tetragonal TaAgCu (space group P4/nmm), uniaxial [100] strain of -1.5%, laterally clamped; optB88-vdW; theoretical electronic band gap: 0.00 eV
trigonal Sn₇Si₂C₃ (space group P3m1), pressure: 4 GPa; HSE06; theoretical electronic band gap: 0.00 eV
tetragonal Rb₂MgMnF₆ (space group P4/mmm), ε_biax = +1% in the (001) plane; PBEsol+U (remark: not the ground state); theoretical electronic band gap: 3.53 eV
tetragonal LaAgOSe (space group P4/nmm); GW (G₀W₀@r2SCAN); theoretical electronic band gap: 2.33 eV
CdGa4P4Se (space group R3m); HSE06; theoretical electronic band gap: 2.18 eV
Ce2NOCl (space group P3m1); PBEsol; theoretical electronic band gap: 0.00 eV
hexagonal Mo₄AuGeC₂ (space group P-6m2), uniaxial strain ∥ [11-20]: -0.8%; HSE06; theoretical electronic band gap: 0.00 eV
trigonal Hg₃STe₂ (space group P3m1), with the lattice vectors of Cd₃STe₂; M06-SX; theoretical electronic band gap: 0.00 eV
tetragonal Ir₈Ni (space group I4/mmm), uniaxial [100] strain of +1.5%, laterally clamped; HSEsol+SOC; theoretical electronic band gap: 0.00 eV
tetragonal Pt₄Ni₃Sn (space group I4/mmm), non-spin-polarized; HISS; theoretical electronic band gap: 0.00 eV
PbTi2SnO6 (space group Fm-3m), at 8 GPa; optB86b-vdW; theoretical electronic band gap: 1.20 eV
hexagonal CaAl₂As₂ (space group P6₃/mmc); GW (G₀W₀@r2SCAN); theoretical electronic band gap: 1.05 eV